Computed values

Bi6MoO12 (R-3), Ge substituting for Bi, 1 in 18 by DFT (r2SCAN) -> substitution energy -0.2 eV